Crystal; Space group; Case; Method; Remark; Result
homogeneous gas reaction in which TiBr4 and BCl3 swap ligands to yield TiBr3Cl and BBrCl2; -; -; transition-state theory with Eckart tunneling on r2SCAN-D4//ωB97X-D3(BJ); not checked against measurements; "log10 of the high-pressure-limit rate constant (cm³ molecule⁻¹ s⁻¹) at 100 °C -21.5; log10 of the high-pressure-limit rate constant (cm³ molecule⁻¹ s⁻¹) at 200 °C -19.9; log10 of the high-pressure-limit rate constant (cm³ molecule⁻¹ s⁻¹) at 300 °C -18.9; log10 of the high-pressure-limit rate constant (cm³ molecule⁻¹ s⁻¹) at 400 °C -18.1"
single Ga atom on freestanding pristine monolayer MoS2 in the 1H phase; -; -; rev-vdW-DF2 on r2SCAN+rVV10 geometries; not checked against measurements; permeation barrier across the sheet, referenced to the landing site 5.25 eV
rutile MgF2; P42/mnm; Sc on Mg's site; DFT-r2SCAN; -; "distance between Sc and its nearest neighbor F in the +1 charge state 2.02 Å; Δr(Sc) from the lattice site, q = +1 0.00 Å; distance between Sc and its nearest neighbor F in the 0 charge state 2.09 Å; Δr(Sc) from the lattice site, q = 0 0.00 Å"
intermediate in the gas-phase exchange of ligands between ScBr3 and AlH(CH3)2 to give ScHBr2 and Al(CH3)2Br; -; in the singlet state, with the new bonds and those yet to be cleaved; PW6B95-D3(BJ)//ωB97X-D3(BJ); not checked against measurements; enthalpy minus the summed enthalpies of the isolated reactants, all at 298 K -155.1 kJ mol⁻¹
Ge dangling bond backed by two Si and one Ge near the interface of SiO2 on relaxed Si0.5Ge0.5(001); -; 0.9 Å into the Si0.5Ge0.5 from interface 1, total charge 0, reaction: Ge• + HF → Ge-F + H; DFT-HSE06; "one path at one site in one model; the released atom ends up bonded, not free; the products have a lower arrangement; not checked against measurements"; energy change from the isolated neutral dangling bond and gaseous HF to the final state 0.33 eV
cluster of 3 Co atoms on adsorbate-free tetragonal W2N(001) isostructural with β-Mo2N; -; lowest energy found, reactions with the surface allowed; RPBE; "the same calculation in r2SCAN+rVV10 missed its lab check; it reacts with the surface, and a lower structure may well be missing; its magnetic state differs between methods; the surface is metastable, as it has a lower form"; "cluster binding energy per atom vs. separated adatoms on the surface (positive = bound) 0.12 eV; E_form per atom (vs. bulk metal) -0.18 eV; Eb/n relative to isolated gas-phase atoms (positive = bound) 4.53 eV"
non-crystalline In–Ga–Zn oxide with [In]:[Ga]:[Zn] = 1:1:2; -; "Zn atom (bonded to 4 O; 3.18 Å from the defect) at an O vacancy (charge +2; the missing O was bonded to 2 In and 2 Zn; nearest metals In at 2.0 Å, Zn at 2.4 Å, In at 2.5 Å, Zn at 3.2 Å and Zn at 3.3 Å)"; HSE06 on r2SCAN geometries; "such values missed their lab check; a learned potential made the glass; includes a lasting rearrangement of the glass"; electric quadrupole interaction constant C_Q(⁶⁷Zn) -10.8 MHz
monoclinic gallium oxide; -; tellurium on the oxygen site (Te_O), oxygen site having 3 gallium neighbours, mean distance 1.91 Å, excess of spin-up over spin-down worth 0 μB at charge +4 and 1 μB at charge +3; DFT-r2SCAN; "the same atoms are lower as another defect; one charge is never the lowest (negative U); this method missed its lab check"; "(+4/+3) charge transition level above the VBM 0.97 eV; (+4/+3) charge transition level below the CBM 2.05 eV"
w-Al0.83Sc0.17N:Y with Y at 12.5% of cation sites; -; cell relaxed to zero stress, single Al34Sc8Y6N48 SQS, lowest-energy polarization inversion path found with no imposed uniformity, 48 f.u.; DFT (LDA); not checked against measurements; switching barrier Eb 43.8 meV per formula unit
uncharged aqueous species [Ge(OH)2(H2O)]; -; trigonal pyramid, spin singlet; ωB97M-V/SMD//B3LYP-D4 with no outer waters; -; "Ge–hydroxido Wiberg BO 0.78; Wiberg bond order between Ge and coordinated water 0.30"
polar o-ZrO2 with 6.25% of the cations replaced by Sn; -; cell and ions relaxed to zero stress, single Zr30Sn2O64 SQS cell, single-domain state, 1 along the long axis, 3 along P measured from the fluorite phase; DFT-HSE06; not checked against measurements; "elastic stiffness coefficient c11 (Voigt notation) 285 GPa; elastic stiffness coefficient c22 (Voigt notation) 388 GPa; elastic stiffness coefficient c33 (Voigt notation) 381 GPa; elastic stiffness coefficient c23 (Voigt notation) 119 GPa; elastic stiffness coefficient c13 (Voigt notation) 67 GPa; elastic stiffness coefficient c12 (Voigt notation) 105 GPa"
anatase TiO2 (101) (bulk I41/amd, free-standing slab, 4 cation layers); -; 2×1 slab, coverage of 4 HF per 39 Å² on each face; r2SCAN+rVV10; "not checked against measurements; some molecules are loosely bound and turn easily; sensitive to the arrangement of H"; "vertical distance from cation layer 1 to cation layer 2, counted from the face where the vacuum level is higher 3.519 Å; vertical distance from cation layer 2 to cation layer 3, counted from the face where the vacuum level is higher 3.517 Å; vertical distance from cation layer 3 to cation layer 4, counted from the face where the vacuum level is higher 3.520 Å"
pristine Rh(111); -; "surface Rh atom (bonded to H and 9 Rh; level with the adsorbate-free surface's top heavy atom; one of 4 alike) beside reacted SiH2Cl2 (split into Cl2Si (on Rh) and 2 × H (on Rh)), coverage = 1.01/nm2"; PBEsol ΔSCF on r2SCAN+rVV10 geometries; "its lab check passed, but had no case like this; other products may be lower"; "binding energy Eb of the rhodium 3d5/2 level with respect to the Fermi energy after calibration to one experimental line 306.79 eV; Rh 3d5/2 binding energy shift relative to the substrate peak -0.43 eV"
ruthenium; No. 194; freestanding 1.71 nm (0001) film, 8-atomic-layer film with current flowing along [1-100] at 300 K; DFT-r2SCAN; not checked against measurements; "ballistic-limit G/W (chemical potential shift Δμ = -0.2 eV) 34.1 G₀/nm; ballistic-limit G/W (chemical potential shift Δμ = -0.1 eV) 33.4 G₀/nm; ballistic-limit G/W (chemical potential shift Δμ = +0.1 eV) 33.1 G₀/nm; ballistic-limit G/W (chemical potential shift Δμ = +0.2 eV) 34.2 G₀/nm"
bare W(110) surface; -; "reaction Hf(NMe2)4 → C8H23HfN4* + H* (by C-H scission; Hf(NMe2)4 = tetrakis(dimethylamido)hafnium) at a full inhibitor layer of acetic acid (bound by AcOH → C2H3O2* + ½ H2; 7.4 per nm²), 1.48 nm² surface unit cell, gas-phase pressure of 10 Pa"; transition-state theory on r2SCAN+rVV10; "not checked against measurements; assumes that the H is carried off; the inhibitors move aside, over an unknown barrier; with estimated vibrations"; "log10 of the net rate per site in s⁻¹ at 150 °C, for this reaction in the absence of competing ones -29.6; log10 of the net rate per site in s⁻¹ at 250 °C, for this reaction in the absence of competing ones -25.3; log10 of the net rate per site in s⁻¹ at 350 °C, for this reaction in the absence of competing ones -22.3"
binding of HSO4⁻ to [Ti(OH)4(H2O)2] in water with uptake of one H⁺ to form [TiO(SO4)(H2O)4] and H2O; -; ligand, in any protonation state: sulfate; ωB97M-V/SMD//B3LYP-D4 with 12 explicit outer waters plus a DLPNO-CCSD(T) correction found without them; not checked against measurements, and ωB97M-V/SMD's mean absolute error on binding constants is 1.8 log units; log Keq at 25 °C 18.3
wet-etch step in which aqueous F⁻ breaks the Si-O bond of the SiO2 cluster model Si(OH)F2-OSiH3; -; with 2 extra explicit water molecules and 1 M etchant, via an associative route; r2SCAN-D4/SMD//B3LYP-D4; "this method missed its lab check; in ωB97M-V/SMD it lies below a neighboring minimum, so is no barrier from that side"; ΔG_TS2 relative to the free reactants (Si-O bond forming, T = 25 °C) -1.1 kJ mol⁻¹
an O vacancy with added 2 H near the interface of SiO2 on the polar faces of 4H-SiC; -; 0.9 Å into the amorphous SiO2 from interface 1, the Si face, (0001), of 4H-SiC against SiO2; DFT-HSE06; "one site in one model; a metastable level; the passivant doesn't stay bonded at the defect; this method missed its lab check"; "Fermi level above the 4H-SiC VBM at which charge states +4 and +3 have equal formation energy 0.43 eV; Fermi level above the 4H-SiC VBM at which charge states +2 and +1 have equal formation energy 2.38 eV"
titanium monosilicide; No. 62; native silicon interstitial (Si_i), interstitial void site, not a split interstitial, lowest-energy configuration found; RPBE + dilute-defect thermodynamics with r2SCAN vibrations; not checked against measurements; "log10 of the equilibrium defect concentration per lattice site at 400 °C in the stoichiometric crystal -28.0; log10 of the equilibrium defect concentration per lattice site at 400 °C with 0.2 at.% excess Si -18.5; log10 of the equilibrium defect concentration per lattice site at 400 °C with 0.2 at.% excess Ti -37.7"
zirconium trialuminide; No. 221; aluminum vacancy (V_Al); DFT-r2SCAN; this method missed its lab check on diffusion in compounds; "migration barrier 1.00 eV; activation enthalpy of diffusion, ΔHf + ΔHm, at stoichiometry and 300 °C 1.66 eV"
Al adatom on Mo(111); -; -; optB88-vdW//rev-vdW-DF2; the same calculation in rev-vdW-DF2 missed its lab check; E_f vs. bulk Al -1.38 eV
HZO; No. 7; lanthanum on the hafnium site (La_Hf), polar orthorhombic phase, Hf and Zr in alternate (001) planes, charge +2, spin 3/2, about C1 symmetry, nucleus: O with 2 Zr at 2.09 to 2.12 Å, 1 O at 2.25 Å and 1 La at 2.43 Å, 4.38 Å from the atom with the most spin; DFT-HSE06; "a lower, rearranged state exists; the defect's images may have set the spin's place"; site-projected net spin of p character (PAW sphere) 0.371 electrons
non-crystalline In–Ga–Zn oxide with [In]:[Ga]:[Zn] = 4:2:3; -; "O atom (neighbours In at 2.16 Å (which has 5 O), In at 2.27 Å (5 O), In at 2.29 Å (6 O), In at 2.38 Å (6 O); 2.02 Å from the defect) at an O vacancy (charge +2; the missing O was bonded to 3 In and 1 Ga; nearest metals In at 2.0 Å, In at 2.4 Å, In at 2.7 Å, Ga at 2.9 Å and In at 3.2 Å), 1 eV broadening applied, energy calibrant: measured ZnO peak"; r2SCAN with half a core hole; "such values missed their lab check; a learned potential made the glass"; "leading-edge position of the O K-edge XAS at σ_abs = 0.25 Mb 530.96 eV; O K-edge XAS centroid (528–548 eV) 537.87 eV; E_peak (O K-edge XAS, peak 1 of 2) 533.2 eV; E_peak (O K-edge XAS, 2nd of 2 peaks) 538.1 eV"
cubic CuIr2S4; -; cell and coordinates from the r²SCAN meta-GGA; r2SCAN with spin–orbit coupling + Boltzmann transport with a constant relaxation time; "the same calculation in r2SCAN missed its lab check on Hall coefficients for a constant mean free path; the mean Hall coefficient's sign depends on the scattering that is assumed"; normal Hall coefficient at 295 K (low field, negative for n-type conduction) -2.43 ×10⁻¹⁰ m³/C